| compound | symmetry | theory | result |
|---|---|---|---|
| cubic MgHfAuZn | F-43m, cubic | DFT (r2SCAN) | unscreened plasma energy of free electrons 5.34 eV; lowest plasmon 13.34 eV; interband onset 0.53 eV; plasmonic quality −ε1/ε2 at 633 nm 0.35; sunlight absorbed by an opaque piece 43 %; daylight through a 10 nm film 37 % |
| monoclinic In5I6 | C2/m, monoclinic | r2SCAN+rVV10 | formation energy -0.46 eV/atom |
| cubic CaIrP | P213, cubic | DFT (r2SCAN) | interband ε2 (3 eV) 12; interband ε2 (5 eV) 5.1 |
| tetragonal Ir2HfGa | P4/mmm, tetragonal | DFT (r2SCAN) | wavelength (dip in reflectance) 490 nm; reflectance (dip in reflectance) 42 % |